Calculated properties

Task: estimate the r2SCAN-D4//PBE0-D3(BJ) result for the gas-phase reaction SeBr2 + NH3 → SeBr(NH2) + HBr (remark: not checked against measurements; the saddle lies below the separated products; the barrier from the reactants' complex may be much higher).
Answer: one-step barrier height in enthalpy at 298 K with respect to the free reactants 15.0 kJ/mol

Task: estimate the ωB97M-V//PBE0-D3(BJ) result for the gas-phase reaction SiH2(NHtBu)2 + NH3 → SiH2(NH2)(NHtBu) + tBuNH2 (remark: not checked against measurements; the barrier from the reactants' complex may be much higher).
Answer: one-step barrier height in enthalpy at 298 K with respect to the free reactants 113.1 kJ/mol, Δ‡G (one step, 298 K, 1 bar, from separated reactants) 162 kJ/mol, Δ‡G (one step, 500 K, 1 bar, from separated reactants) 196 kJ/mol and Δ‡G (one step, 700 K, 1 bar, from separated reactants) 230 kJ/mol

Task: estimate the ωB97M(2)//PBE0-D3(BJ) result for the gas-phase reaction SbH2(iBu) → SbH + isobutane (remark: not checked against measurements; the products need a change of spin).
Answer: enthalpy of activation, ΔH‡, at T = 298 K for one step 178.4 kJ/mol

Task: estimate the ωB97M(2)//PBE0-D3(BJ) result for the gas-phase reaction ZnH(NiPr2) → ZnH2 + iPrN=CMe2 (remark: not checked against measurements).
Answer: enthalpy of activation, ΔH‡, at T = 298 K for one step 162.4 kJ/mol

Task: estimate the PBE0-D3(BJ)//ωB97X-D3(BJ) result for the gas-phase reaction CoCp(CO) + Si(NH2)(OSiH3)3 → CoH(NHSi(OSiH3)3)Cp(CO) (second reactant: a molecular model of an amino group on oxide; surface modeled: silicon oxynitride) (remark: not checked against measurements).
Answer: ΔH‡(298 K) relative to separated reactants on the singlet surface 76.3 kJ/mol

Q: What does PW6B95-D3(BJ)//ωB97X-D3(BJ) give for the homogeneous gas-phase protolytic reaction between RhCl(PF3)2 and HCOOH producing Rh(HCOO)(PF3)2 and HCl (remark: the same calculation in ωB97M-V missed its lab check on activation energies; the saddle lies below the separated products)?
A: The ΔH‡(298 K) relative to separated reactants on the singlet surface is -29.7 kJ/mol.

Task: estimate the PW6B95-D3(BJ)//ωB97X-D3(BJ) result for the gas-phase reaction HfI4 + Si(OCH3)(OSiH3)3 → Hf(CH3O)I3 + SiI(OSiH3)3 (second reactant: a molecular model of a methoxy group; surface modeled: silica) (remark: not checked against measurements; the saddle lies below the separated products; another of the model's groups binds in the highest saddle, which may lie too low).
Answer: ΔH‡(298 K) relative to separated reactants on the singlet surface -17.1 kJ/mol

Task: estimate the r2SCAN-D4//ωB97X-D3(BJ) result for the homogeneous gas-phase protolytic reaction between TiCl4 and HI producing TiCl3I and HCl (remark: the same calculation in ωB97M-V missed its lab check on activation energies).
Answer: ΔH‡(298 K) relative to separated reactants on the singlet surface 49.2 kJ/mol